{"compound": "silicon monoselenide (SiSe)", "space_group": "Cmcm", "method": "r²SCAN+D4", "calculated E_gap [eV]": 0.1}
{"compound": "CaAuCd", "space_group": "Pnma", "method": "r²SCAN", "calculated E_gap [eV]": 0.0}
{"compound": "Ba2GeSe2Te2", "space_group": "P2_1/m", "method": "HSE06", "calculated E_gap [eV]": 1.3}
{"compound": "CuGaMg2Se4", "space_group": "I-42m", "method": "HSEsol", "calculated E_gap [eV]": 2.2}
{"compound": "CaGe4O9", "space_group": "C2", "method": "HSE06", "calculated E_gap [eV]": 5.2}
{"compound": "AuTeY2", "space_group": "Cmcm", "method": "HSE06", "calculated E_gap [eV]": 0.0}
{"compound": "Co4CuSe8", "space_group": "F-43m", "method": "r²SCAN", "calculated E_gap [eV]": 0.0}
{"compound": "BGeLiO4", "space_group": "I-4", "method": "HSE06", "calculated E_gap [eV]": 6.8}
{"compound": "magnesium indium sulfide (MgIn2S4)", "space_group": "Fd-3m", "method": "TASK", "calculated E_gap [eV]": 3.0}
{"compound": "CuGaS4Zn2", "space_group": "I-4", "method": "DD-r²SCANH with spin-orbit coupling", "calculated E_gap [eV]": 2.8}
{"compound": "CaO4Y", "space_group": "Cm", "method": "r²SCAN", "calculated E_gap [eV]": 0.6}
{"compound": "CuMg2AlSe4", "space_group": "I-42m", "method": "DD-r²SCANH with spin-orbit coupling", "calculated E_gap [eV]": 3.2}
{"compound": "scandium oxysulfide (Sc2O2S)", "space_group": "P6_3/mmc", "method": "DD-RSH-CAM", "calculated E_gap [eV]": 3.8}
{"compound": "KSbZn", "space_group": "P-6m2", "method": "HSE06", "calculated E_gap [eV]": 1.2}
{"compound": "ordered Sn0.25Si0.75O2", "space_group": "P3_221", "method": "HSE06", "calculated E_gap [eV]": 5.6}
{"compound": "La4Pd3Te", "space_group": "P6_3/mmc", "method": "HSE06", "calculated E_gap [eV]": 0.0}
{"compound": "ordered Mg0.75Cd0.25Se", "space_group": "P-43m", "method": "HSE06", "calculated E_gap [eV]": 3.0}
{"compound": "GeMoO4", "space_group": "I41md", "method": "HSE06", "calculated E_gap [eV]": 0.5}
{"compound": "Al7Sr2Zn", "space_group": "P-4m2", "method": "r²SCAN", "calculated E_gap [eV]": 0.0}
{"compound": "Cu2MgSiTe4", "space_group": "I-42m", "method": "HSE06", "calculated E_gap [eV]": 1.6}
{"compound": "normal spinel cobalt gallate", "method": "r²SCAN", "calculated E_gap [eV]": 1.7, "experiment": "band gap 3.55 eV (spinel)"}
{"compound": "pentasodium aluminate (Na5AlO4)", "space_group": "Pbca", "method": "r²SCAN0", "calculated E_gap [eV]": 5.4}
{"compound": "ordered GeTe0.75Se0.25", "space_group": "R3m", "method": "HSE06", "calculated E_gap [eV]": 0.5}
{"compound": "scandium dioxide (ScO2)", "space_group": "C2/m", "method": "DD-RSH-CAM", "calculated E_gap [eV]": 6.7}